## Ta5Mo3 (P4/mmm), (110) surface, 4.5 Å film
GGA-PBEsol results
density of electronic states g(E) within roughly 0.2 eV on either side of the Fermi level: 1.272 states/eV per atom

## La2RhSe (R-3m), (11-20) surface, 4.1 Å film
GGA-PBEsol results
density of electronic states g(E) within roughly 0.2 eV on either side of the Fermi level: 0.831 states/eV per atom

## LaAuGe, thin (11-20)-oriented layer, film thickness ~9 Å, plane indexed on the ordered lattice, Cu replacing the outermost Au atoms
r²SCAN results
density of electronic states g(E) within roughly 0.2 eV on either side of the Fermi level: 0.548 states/eV per atom

## Ti4Ni2P3(010) slab (Amm2, orthorhombic), slab thickness = 5.4 Å
HSE results
density of electronic states g(E) within roughly 0.2 eV on either side of the Fermi level: 0.649 states/eV per atom

## Y3RhIn2Al3(10-10) slab (P-62m, hexagonal), slab thickness = 6.2 Å
HSE12 results
remark: doubtful
density of electronic states g(E) within roughly 0.2 eV on either side of the Fermi level: 0.571 states/eV per atom

## SrPtAs(11-20) slab (P-6m2, hexagonal), slab thickness = 10.6 Å
HSE results
density of electronic states g(E) within roughly 0.2 eV on either side of the Fermi level: 0.303 states/eV per atom

## ordered Sr1.5Ca0.5Zn(110) slab (P4mm, tetragonal), slab thickness = 10.9 Å
r2SCAN+SOC results
density of electronic states g(E) within roughly 0.2 eV on either side of the Fermi level: 0.981 states/eV per atom

## MgSc2B6, thin (10-10)-oriented layer, approximately 14 Å in thickness, {11-20}-oriented in the parent hexagonal frame, zirconium in place of the outermost scandium
optB88-vdW results
density of electronic states g(E) within roughly 0.2 eV on either side of the Fermi level: 0.297 states/eV per atom